GGA-PBEsol predicts that Cu3Fe2Co in Pm has a first-shell ⟨d⟩ at the Cu site of 2.589 angstrom.
r2SCAN+D3(BJ) predicts that C2H3CuClN in P2_1/m has a first-shell ⟨d⟩ at the Cu site of 1.808 angstrom.
r²SCAN gives monoclinic CuO in C2/c a first-shell ⟨d⟩ at the Cu site of 1.936 angstrom.
r²SCAN predicts that Ca3Cu4In2 in C2/m has a first-shell ⟨d⟩ at the Cu site of 2.849 angstrom.
GGA-PBEsol gives Cu2InBi2 in P2_1/m a first-shell ⟨d⟩ at the Cu site of 2.823 angstrom.